formula; symmetry; case; method; remark; result
TiTa3B4; Pmm2; (010) surface, ending in TiTaB2 over Ta2B2 and, on the other side, ending in Ta2B2 over TiTaB2; DFT-r2SCAN; -; "averaged surface energy E_surf 4.25 J/m²; average tensile surface stress (τ_11 + τ_22)/2 2.1 N/m"
ordered Ge₀.₄₃₇₅Si₀.₅₆₂₅ (104̄); P1, No. 1; Ge₄Si₄ termination above Ge₃Si₅, from the bulk band edges; DFT-HSE06; -; ionization potential (IP) 5.02 eV
Ca₅Ga₆O₁₄; Cmc2₁, No. 36; gallium vacancy (V_Ga), 8b site (0.24, 0.1, 0.27); DFT-HSE06; -; "trap level E_t − E_v (1-/0) 1.64 eV; trap depth E_c − E_t (1-/0) 3.27 eV; trap level E_t − E_v (3-/1-) 2.50 eV; trap depth E_c − E_t (3-/1-) 2.41 eV"
C49 HfSi₂; -; single arsenic impurity atom; DFT-r2SCAN; "it replaces Si; with a chemical potential of 0.0 eV for the replaced atom"; dissolution energy from the elemental solute 0.27 eV
BiInS₂ (0001); R3̄m, No. 166; half a layer of S termination above In and, on the other side, half a layer of S termination above Bi; r2SCAN+rVV10; -; "averaged surface energy E_surf 0.98 J/m²; average tensile surface stress (τ_11 + τ_22)/2 0.0 N/m"
HfZrO4; Pc; Ta on Hf's site, an ordered alloy; PBE0; -; "trap level E_t − E_v (0/1+) 5.03 eV; trap level E_t − E_v (1-/0) 5.48 eV"
Sr₂Ca₂P₂O (101); I4/mmm, No. 139; half a layer of CaO termination above Sr, from the bulk band edges; DFT-r2SCAN; -; ionization potential (IP) 2.61 eV
α-quartz SiO₂; -; tin-gallium pair (Sn_Si–Ga_Si); DFT-HSE06; some electrons of Ga_Si–Sn_Si(-2) may be the host's own; "trap level E_t − E_v (2-/1-) 7.20 eV; trap depth E_c − E_t (2-/1-) 0.58 eV"